First-principles data

The Ti_Hf-N_i associate in m-HfO2 (N↑ − N↓ equivalent to 0 μB at q = +3 and 1 μB at q = +2, higher-lying local minimum at q = +3) was studied in DFT-r2SCAN (remark: such barriers missed their lab check, and real ones can be far lower), where its Marcus barrier for electron capture in charge state +3 equals 1.75 eV.
The Sc_Si defect in β-SiC (net magnetization 0 μB (q = +1), 1 μB (q = 0)) was studied in DFT-r2SCAN (remark: the spin is unsure; may be a broken-symmetry spin state; one charge would lose its carrier to a band; from an extrapolated curve; such barriers missed their lab check, and real ones can be far lower), where its Marcus-theory energy barrier to hole capture, initial charge 0 equals 0.17 eV.